First-principles data

Task: estimate the DFT-PBEsol result for SrMoTeO6 (space group #149) (in the SrMnTeO6 lattice).
Answer: mean electron mass 2.27 electron masses

Task: estimate the AK13 result for ordered GaSe0.75S0.25 (space group #186) (remark: doubtful).
Answer: mean electron mass 0.33 electron masses

Q: What does DFT-r2SCAN give for ordered K0.5Rb2.5AuBr2 (space group #12) (remark: doubtful)?
A: The mean electron mass is 0.78 electron masses.

Q: What does HSE06+D3 give for CaAgTeCl (space group R-3m)?
A: The mean electron mass is 0.26 electron masses.